Calculated properties

IrY3S2 (I4/mmm, tetragonal), 193Ir Mössbauer effect | r²SCAN | isomer shift against Ir metal (Ir): 3.28 mm/s
Ga5Rh (I4/mcm, tetragonal) | r²SCAN | states at the Fermi level per eV per atom of its element (Rh 4d): 0.26 | states at the Fermi level per eV per atom of its element (Ga 4s): 0.088 | states at the Fermi level per eV per atom of its element (Ga 4p): 0.30
K2CsBSe3 (Pmmn, orthorhombic) | r2SCAN+rVV10 | electron density of states mass: 0.45 m_e | effective density of conduction states at 300 K: 7.5e+18 per cm³ | distance to the next conduction band: 0.22 eV | hole mass: 1.4 m_e | hole density of states mass: 1.5 m_e | effective density of valence states at 300 K: 4.6e+19 per cm³
La4AuIn3 (P4/mmm) | r²SCAN | mean Bader charge (La): 1.25 e | mean Bader charge (Au): -1.48 e | mean Bader charge (In): -1.17 e